Calculated properties

Formula & System & Functional & Remark & Result \\
\hline
amorphous InGaZnO$_{4}$ with a low mass density of 5.24 g cm⁻³ & Ga atom (bonded to 4 O; 2.78 Å from the defect) at an O vacancy (charge +2; the missing O was bonded to 1 In, 1 Ga and 1 Zn; nearest metals In at 2.3 Å, Zn at 2.4 Å, Ga at 2.8 Å, In at 3.1 Å and Ga at 3.4 Å) & r2SCAN & such values missed their lab check; a learned potential made the glass & ⁷¹Ga quadrupolar coupling constant C_Q 25.1 MHz; η$_{Q}$ 0.70 \\
amorphous In-Ga-Zn-O (In:Ga:Zn = 1:3:2) & Ga atom (bonded to 4 O; 3.61 Å from the defect) at interstitial H (charge +1; as a hydroxyl; nearest metals Ga at 2.3 Å, Zn at 2.4 Å, Ga at 3.3 Å, Zn at 3.3 Å and Zn at 3.4 Å) & LAK on r²SCAN geometries & such values missed their lab check; a learned potential made the glass & ⁷¹Ga quadrupolar coupling constant C_Q -17.8 MHz \\
amorphous Ga$_{2}$O$_{3}$ & Ga atom (with a share of the trapped electrons; neighbours O at 1.90, 1.90 and 1.93 Å; nearest metal Ga at 2.60 Å; 1.36 Å from the defect) at an O vacancy (charge 0; the missing O was bonded to 3 Ga; nearest metals Ga at 1.4 Å, Ga at 1.6 Å, Ga at 2.1 Å, Ga at 3.0 Å and Ga at 3.4 Å) & r2SCAN & such values missed their lab check; a learned potential made the glass & ⁷¹Ga quadrupolar coupling constant C_Q -18.5 MHz; η$_{Q}$ 0.77 \\